DFT results

When W4MoC5 (Amm2, No. 38) is calculated with PET-OMAD-S (machine-learned potential) (remark: without LO-TO splitting), the top zone-centre optical mode is 693 cm^-1.

When AlB4N5 (I-4m2, No. 119) (under 2.5 GPa) is calculated with HSE06+BSE, the exciton binding energy (lowest direct state) is 0.383 eV and the n at 589 nm including e–h interaction is 2.150.

We ran SG4 on Al2TaNbO8 (Immm, No. 71) (remark: doubtful: it includes the strain energy of another functional's geometry) and found that its formation energy referenced to the Cmmm phases of AlNbO4 and AlTaO4 is 0.236 meV per atom.

We ran TASK on Na2PbGeTe2Se2 (Fmm2, No. 42) and found that its calculated energy gap is 1.6 eV.

We ran PET-OMAD-S (machine-learned potential) on TiCuPt (P6_3/mmc, No. 194) and found that its formation energy is -0.6 eV per atom.

We ran GGA-PBEsol on Sr6Ag3AlSn2 (C2) (-1% uniaxial strain along [001]) and found that its distance from silver to the furthest atom in its first coordination sphere is 2.932 Å and its ⟨ε⊥⟩ is 0.242 %.

We ran rev-vdW-DF2 on Ti2In2N (R-3m, No. 166) and found that its mean atomic volume is 17 A^3/atom.

When Ba2SrCaS4 (P2/m) (+1.5% uniaxial strain along [100]) is calculated with PET-OMAD-S (machine-learned potential), the mean atomic volume is 28 A^3/atom.